h-BN on monolayer MoS2, Mo atom (bonded to 6 S at 2.39 Å; 3.1 Å into the monolayer MoS2 from the interface) in a stack
functional: HSE06 on HSE06+D3(BJ) geometries
remark: one small model of the interface
ground-state IAO charge of Mo: 0.41 e